DFT results

We ran r2SCAN on the (1 0 0) surface plane of BeInN3Si [No. 9] (remark: may be polar) and found that its surface energy is 1.82 J/m².
We ran r2SCAN on Ba(O2)2 (barium superoxide) [No. 141] (remark: the magnetic order is undecided) and found that its largest atomic moment is 0.33 μB, its magnetisation is 0.12 T and its lead of parallel spins over the best other order is 0.0 meV per magnetic atom.
We ran r²SCAN+U on Na2O8V3 [No. 100] (remark: the magnetic order is undecided) and found that its net moment is 0.08 μB per atom.
We ran HSE06 on Hf2O6Th [No. 15] and found that its net moment is 0.00 μB per atom.
When AlBr4I2Ir [No. 15] is calculated with r²SCAN+rVV10, the volume is 29.1 Å³ per atom.
We ran r²SCAN+rVV10 on AgNiVO4 [R-3] and found that its bulk modulus is 105 GPa.
When the (1 0 0) surface plane of O2Rb2Zn [No. 72] is calculated with r²SCAN+rVV10, the surface energy is 0.55 J/m².
When HfTiO4 (hafnium titanate) [No. 13] is calculated with r2SCAN, the density is 7.26 g/cm³, the energy above competing phases is 19 meV/atom and the cohesive energy is 7.28 eV/atom. Experimentally, HfTiO4 (Pbcn) has a density of 7.21 g/cm³.
We ran r²SCAN+rVV10 on K2MgO4Ti [No. 29] and found that its net moment is 0.00 μB per atom.
When BaAu2SnSe4 [C2221] is calculated with r2SCAN, the net moment is 0.00 μB per atom.
We ran r2SCAN on the (0 0 1) surface plane of AsO3Sc [No. 62] and found that its surface energy is 0.26 J/m².
We ran r²SCANh on Ag8Ga6HgMg16PbS32 [No. 111] and found that its net moment is 0.00 μB per atom.